{"formula": "second TS in the aqueous Nb-O bond-breaking reaction between HCl and the NbO(OH)₂-ONbO(OH)₂ cluster model of Nb₂O₅", "case": "3 further explicit waters, etchant at 1 mol/L, its parts already together, a path on which the metal first binds the new group; at this point: Nb-O breaks", "xc": "B3LYP-D4/C-PCM", "Nb(central)–O(leaving) bond length [Å]": 3.166, "abs(ν_imag) [cm-1]": 48}
{"formula": "gas-phase formation of Nb(HCOO)(CH₃)₂Cl₂ and CH₄ from Nb(CH₃)₃Cl₂ and HCOOH by protonolysis", "xc": "ωB97X-D3(BJ)", "d(Nb–O) of the new bond in the first product [Å]": 2.18, "Mayer bond order of the new Nb-O bond in the first product": 1.09, "first product's Hirshfeld charge on niobium [e]": 0.81, "H-C bond length in the second product (bond formed by the reaction) [Å]": 1.10, "Mayer bond order between the newly bonded H and C atoms in the second product": 1.00}